1. GaAl3N4 (space group Pm): the study of doping limits (r2SCAN, against HSE06's band edges) n-type doping limit below the CBM -0.07 eV, p-type doping limit above the VBM 0.24 eV, higher of the two doping limits, each measured into the gap from its band edge 0.24 eV